DFT results

When the (100) surface of SrIrNiSb2 in P4/nmm (13.6 Å film) is calculated with BLYP (remark: doubtful: it includes the strain energy of another functional's geometry), the E_surf is 0.30 J/m2.
When a (110)-oriented surface of Sc2IrAl in P4/mmm (4.7 Å slab) is calculated with HSE (remark: doubtful: it includes the strain energy of another functional's geometry), the E_surf is 1.53 J/m2.
We ran EAM (force field) on a (100)-oriented surface of FePdNi4 in C2/m (3.8 Å slab) and found that its E_surf is 1.95 J/m2.
We ran GGA-PBEsol on a (101)-oriented surface of MnFe2F8 in I-42m (4.3 Å slab) (remark: not the ground state) and found that its E_surf is 0.31 J/m2.
When the (10-10) surface of ZnTe in P63mc (3.7 Å film) is calculated with PET-OMat-S+D3(BJ) (machine-learned potential), the E_surf is 0.40 J/m2. Measurements on ZnTe (F-43m) find a surface energy of 0.56 J/m² ((110) face, fracture energy, fracture experiments).
When a (101)-oriented surface of Hf4MoGe3 in I4/mcm (9.3 Å slab) is calculated with MACE-MPA-0 (machine-learned potential), the E_surf is 1.77 J/m2.
We ran r²SCAN on a (100)-oriented surface of Ta2NbO6 in P4_2/mnm (9.9 Å slab) and found that its E_surf is 1.35 J/m2.
When the (100) surface of BiF3 in Pnma (16.3 Å film) is calculated with r²SCAN, the E_surf is 0.57 J/m2.
We ran GAM on a (110)-oriented surface of V2Pt in I4/mmm (9.3 Å slab) (remark: doubtful: it includes the strain energy of another functional's geometry) and found that its E_surf is 2.80 J/m2.
We ran HSE on a (11-20)-oriented surface of Au3Ag2In4 in P3m1 (6.7 Å slab) (remark: doubtful: it includes the strain energy of another functional's geometry) and found that its E_surf is 0.67 J/m2.
We ran GGA-PBEsol on the (110) surface of MnRh2Al in Fm-3m (6.3 Å film) and found that its E_surf is 2.29 J/m2.
We ran r²SCAN on a (110)-oriented surface of Y2TeSe in P4mm (14.5 Å slab) and found that its E_surf is 0.44 J/m2.
We ran r²SCAN on a (010)-oriented surface of SrAuIn in Pnma (4.7 Å slab) and found that its E_surf is 0.73 J/m2.
When the (100) surface of RhCo5Ni2 in Pmmn (4.0 Å film) is calculated with HSE (remark: doubtful: it includes the strain energy of another functional's geometry), the E_surf is 1.68 J/m2.
We ran HSE on a (100)-oriented surface of paratellurite (TeO2) (9.7 Å slab) and found that its E_surf is 0.38 J/m2.
When the (101) surface of Ca3W2N6 in I4/mmm (11.4 Å film) is calculated with r²SCAN, the E_surf is 1.05 J/m2.